Calculated properties

α-quartz silica (space group #154), Hf_Si-v_O, charge -1, spin 1/2, about C1 symmetry, nucleus: Hf with 3 O at 1.96 to 1.97 Å and 1 Si at 2.62 Å, part of the defect and with the most spin
functional: PBEsol on HSE06 geometries
remark: hardly checked against measurements for such a metal; a lower, rearranged state exists; the orbital term is left out, and may be large; the isotropic part lacks core polarization
isotropic component of the ¹⁷⁷Hf hyperfine tensor: 40.9 MHz
axial part (A∥ − A_iso)/2 of the ¹⁷⁷Hf hyperfine tensor: 18.7 MHz

bare W(110), reaction MoCp2H2 → MoH(C5H5)2* + H* (MoCp2H2 = bis(cyclopentadienyl)dihydridomolybdenum) at a full inhibitor layer of acetylacetone (enol) (bound by Hacac → C5H7O2* + ½ H2; 2.7 per nm²), 1.48 nm² cell
functional: rev-vdW-DF2//r2SCAN+rVV10
remark: not checked against measurements; a higher saddle may lie on the way; from a constrained structure, not a true saddle; other bonds change too; the inhibitors move aside, over an unknown barrier; the top may be a constrained point on the way into the layer
transition-state level, with the zero of energy at the separated reactants: 2.44 eV
change in transition-state energy on inhibition, inhibited minus uninhibited, most favourable site on each surface: 6.91 eV

the aqueous cleavage of the Si-O bond of Si(CH3)3-OSi(OH)3 (a cluster model of a silylated oxide or low-k film) by water (helped by NH3), 3 further explicit waters, etchant at 1 mol/L, direct path with no adduct
functional: PBE0-D3(BJ)/SMD//B3LYP-D4
remark: this method missed its lab check
activation free energy at 25 °C (largest rise from the reactants or any earlier minimum): 92.2 kJ/mol
log10 of the per-bond transition state theory rate in s⁻¹ at 25 °C in 1 M etchant: -3.4

amorphous indium gallium zinc oxide with an atomic ratio of In:Ga:Zn = 1:1:4, O atom (neighbours Zn at 1.97 Å (which has 3 O), Ga at 1.97 Å (5 O), Zn at 2.03 Å (4 O), In at 2.19 Å (6 O); 2.66 Å from the defect) at an O vacancy holding one H (charge -1; as H on metal; the missing O was bonded to 1 Ga and 2 Zn; nearest metals Zn at 1.6 Å, Zn at 1.7 Å, Zn at 2.1 Å, Zn at 2.2 Å and Zn at 3.3 Å)
functional: r2SCAN
remark: not checked against measurements; a learned potential made the glass; it may ionize in a larger cell; metals trap two of the electrons, and in HSE06 such forms are almost never as stable as charge +1; includes a lasting rearrangement of the glass; without the cell's charged background, about 0.2 eV higher per unit of positive charge; with the core hole its sign may differ
initial-state O 1s binding energy relative to the average for oxygen in the defect-free film: 0.08 eV
initial-state oxygen 1s core-electron binding energy minus that of the same atom without the defect: 0.41 eV

gaseous HCOCl, name: formyl chloride
functional: binary-encounter-Bethe (BEB) theory on Hartree-Fock orbitals with an ωB97M-V threshold
remark: not checked against measurements
σ_ion (total, electron impact, 100 eV): 6.10 Å²
σ_ion (total, electron impact, 200 eV): 5.01 Å²
σ_ion (total, electron impact, 500 eV): 3.02 Å²
σ_ion (total, electron impact, 1000 eV): 1.85 Å²

a free-standing (101) film of 8 cation layers cut from polar orthorhombic (Pca21) Hf0.5Zr0.5O2, polar axis c, Hf and Zr in alternate planes, with 3 H2O taken up on each face and 1 × (H⁺ taken off on the positive face and H⁺ added on the negative face) per 37 Å² cell
functional: r2SCAN+rVV10
remark: not checked against measurements
cation interlayer relaxation Δd_7,8 vs. bulk (counted from the P+ surface): -3.9 %

gas-phase reaction SnH2I2 → SnH2I + I
functional: r2SCAN-D4//PBE0-D3(BJ)
bond dissociation energy at 298 K (as an enthalpy): 249.0 kJ/mol

free-standing HfO2 slab (parent phase: polar orthorhombic Pca21, orientation: (101), cation layers: 7), polar axis [001], no adsorbates
functional: PBEsol on r2SCAN+rVV10 geometries
remark: not checked against measurements; includes the effect of the field from its faces' net charge; it may have no barrier to the lower form; only metastable
surface excess energy per unit area relative to the parent crystal, averaged over both sides: 1.937 J/m^2
E_rel (reference: bulk monoclinic P21/c): 688.6 meV per cation

the reaction cyclo[CCH(O)CHCHCHCH]* → CHCHCHCHCCHO* on Ir(211)
functional: RPBE//rev-vdW-DF2
forward activation barrier from the adsorbed reactant: 0.18 eV

zinc-blende GaAs (space group F-43m), Si on Ga's site next to a vacancy of As, net spin 0 μB at charge +2 and 1 μB at charge +1, in a metastable form at charge +2
functional: DD-r2SCAN
remark: one charge is never the lowest (negative U); the pair isn't bound at some charges
total mass-weighted distortion ΔQ (+2/+1): 12.22 amu^½ Å
ΔR_max between charge states +2 and +1: 0.89 Å

the gas-phase reaction SnH3(NEt2) → SnH4 + EtN=CHMe
functional: r2SCAN-D4//PBE0-D3(BJ)
remark: not checked against measurements
ΔH‡ (298 K), one step: 226.5 kJ/mol

Y3Ir intermetallic (space group #62), r2SCAN-relaxed structure, c < a < b
functional: LAK
average Fermi velocity: 2.04 ×10⁵ m/s

C_N at the 180° (21-30) domain wall in wurtzite AlN, wall: IDB*, kink spacing: 2½ cells, step: motion of these kinks, biaxial strain normal to polar axis: +4%, defect charge: -1, wall area per defect: 83 Å²
functional: HSE06 on r2SCAN+rVV10 geometries
remark: not checked against measurements; uncorrected for its images' field, which can attract the wall
E_bind (defect–wall, positive when attractive): 0.051 eV
magnitude of ΔE between the domains on either side of the wall: 0.000 eV

amorphous In-Ga oxide (In:Ga = 1:5), O atom (bonded to 1 In and 2 Ga at 1.83 to 2.18 Å), defect-free, quenched sample 2
functional: r2SCAN
remark: such values missed their lab check; a learned potential made the glass
¹⁷O QCC (C_Q): 6.13 MHz
quadrupolar asymmetry: 0.09

[NbO(C3H2O4)(OH)2(H2O)]- in aqueous media, octahedral, singlet, ligand bound by 2 carboxyl O; ligand, in any protonation state: malonate
functional: ωB97M-V/SMD//B3LYP-D4 with 12 explicit outer waters
summed IAO partial charge of the outer waters: -0.23 e

bare Cu(111), H2 adsorbed on a full inhibitor layer of iodoethane (bound by EtI → C2H5* + I*; 2.7 per nm²), 1.48 nm² cell, gas at 10 Pa
functional: transition-state theory on rev-vdW-DF2//r2SCAN+rVV10
remark: r2SCAN+rVV10 missed its lab check on layers' densities and losses
log10(θ) at adsorption-desorption equilibrium for the intact molecule, 250 °C, reactions ignored: -7.0

the reaction C2H2* → 2 CH* on Ru(0001)
functional: harmonic transition-state theory on RPBE//rev-vdW-DF2
log10 of the rate constant of the forward reaction in s⁻¹ at 200 °C: 4.8
log10 of the rate constant of the forward reaction in s⁻¹ at 300 °C: 6.3
log10 of the rate constant of the forward reaction in s⁻¹ at 400 °C: 7.3
log10 of the reverse reaction rate per site in s⁻¹ at unit coverages and 300 °C: 2.5
log10 of the reaction probability per incident gas molecule at 300 °C: 0.0

gaseous Ru(C4H6)(CO)3, name: (butadiene)tricarbonylruthenium
functional: ωB97M-V//ωB97X-D3(BJ)
C 2p character of the vertically ionized orbital: 44 %
Ru 4d character of the vertically ionized orbital: 36 %
C 2s character of the vertically ionized orbital: 8 %
O 2p character of the vertically ionized orbital: 6 %
RMS radius of the vertically ionized orbital: 1.9 Å

gas-phase reaction GeCpCl3 → GeCpCl2 + Cl
functional: a collision-limit estimate on CCSD(T)//PBE0-D3(BJ)
remark: not checked against measurements
log10 of an upper bound on the high-pressure rate constant in s⁻¹ at 200 °C: -24.9
log10 of an upper bound on the high-pressure rate constant in s⁻¹ at 300 °C: -17.5
log10 of an upper bound on the high-pressure rate constant in s⁻¹ at 400 °C: -12.3

amorphous indium gallium zinc oxide with an atomic ratio of In:Ga:Zn = 4:2:3, Zn atom (bonded to 4 O at 1.88 to 1.99 Å), defect-free quenched configuration #4
functional: LAK on r2SCAN geometries
remark: such values missed their lab check; a learned potential made the glass
⁶⁷Zn quadrupole coupling constant (C_Q): -23.4 MHz

titanium monosilicide (space group #62), randomly placed Si vacancies, concentration 6% on the silicon sublattice, 3.1 per 100 sites overall, frozen ions, orientationally averaged
functional: PBEsol + Kubo-Greenwood
remark: not checked against measurements; may be somewhat high, as the method gives the perfect crystal a resistivity too; the host has few or slow carriers, so it may be off severalfold
residual resistivity ρ_0: 142 μΩ-cm
concentration-normalised residual resistivity of the defects: 45 μΩ cm per % of sites

gas-phase dissociation Ni(EtCp)F → Ni(EtCp) + F
functional: r2SCAN-D4//ωB97X-D3(BJ)
remark: not checked against measurements
bond dissociation energy (BDE) at 0 K: 5.60 eV

the aqueous reaction H2O2 + Zn(OH)(OSn(OH)3)(H2O)2 → Zn(OH)(OOH)(H2O)2 + Sn(OH)4, undissociated molecules at 1 mol/L in pure water, no explicit solvent
functional: DLPNO-CCSD(T)/CBS//B3LYP-D4 plus ωB97M-V/SMD solvation
remark: checked against only a few measurements
Gibbs free energy of reaction at 25 °C: 4.6 kJ/mol

Ru(0001)/amorphous SiO2/Ru(0001) with an excess of 1.1 O atoms nm⁻², Si atom (bonded to 4 O at 1.63 to 1.64 Å; 5.4 Å into the amorphous SiO2 from the electrode's outer plane) in a stack
functional: LAK ΔSCF on r2SCAN geometries
remark: atoms' shifts narrowly missed their lab check; one small model of the interface; the oxide's binding energies are probably too high
Si 2p BE (vs. E_F, calibrated to one measured line): 104.15 eV